Calculated properties

Calculations on Cu4NiCd (space group No. 123) with LDA yield a volume of 12.0 Å³ per atom.
Calculations on Ba2Ca4Si3GeO14 (space group No. 6) with PBEsol yield a mean electron effective mass of 0.47 electron masses.
With PET-MAD-S 1.6 (machine-learned potential), we obtain for YScAl2N4 (space group I-4m2) a lowest optical phonon at the zone centre (negative if imaginary) of -255.9 cm⁻¹.
Calculations on FeSi-type PtAl (uniaxially strained by -2.4% along [001]) with MEAM (force field) yield a volume of 14.4 Å³ per atom.
With HSE06, we obtain for Sr3Ga3Ge2TaO14 (space group No. 150) ((0001) plane strained biaxially by +3%) a calculated band gap of 5.17 eV.
With PBEsol, we obtain for Zn2SnSiAs4 (space group No. 40) a volume of 23.3 Å³ per atom.
With LAK, we obtain for BaNbP2O8 (space group No. 164) (remark: doubtful: it includes the strain energy of another functional's geometry) a formation energy of -2.81 eV per atom.
Calculations on AgSbS16F6 (space group No. 15) (at 2 gigapascals) with rVV10 (remark: doubtful: two programs disagree under rVV10) yield a mean electron effective mass of 3.36 electron masses.
Calculations on TiPt2Ni (space group No. 139) with PET-OMat-S (machine-learned potential) yield a volume of 14.3 Å³ per atom.
Calculations on Au3InBi (space group P3m1) (+1% biaxial strain in the (0001) plane) with r2SCAN yield a lattice constant a of 4.699 Å, a lattice constant c of 6.113 Å, a density of 12.99 g/cm³, a mean distance to the nearest neighbour of 2.818 Å, a shortest distance from Au to its first shell of neighbours of 2.776 Å and a longest distance from Au to its first shell of neighbours of 3.627 Å.
Calculations on SbOBr3 (space group No. 12) with rev-vdW-DF2 yield a volume of 26.2 Å³ per atom.
With PET-MAD-S 1.6 (machine-learned potential), we obtain for a freestanding sheet of B2NSb (+0.75% in-plane biaxial strain) (remark: without LO-TO splitting) a highest zone-center phonon frequency of 1143 cm⁻¹.
Calculations on Cs2HfBr5I (space group No. 107) with HSE06 yield a calculated band gap of 3.89 eV.
Calculations on hcp Kr (space group P63/mmc) (at 1.5 GPa) with BEEF-vdW yield an elastic constant C33 of 19.75 GPa, an elastic constant C44 of 3.48 GPa and a Poisson's ratio (Hill average) of 0.337.
Calculations on Fe3Ir4 (space group No. 139) with MACE-MPA-0 (machine-learned potential) yield a formation energy of 0.01 eV per atom.
With r2SCAN, we obtain for InAl5N5Sb (space group No. 8) a calculated band gap of 0.00 eV.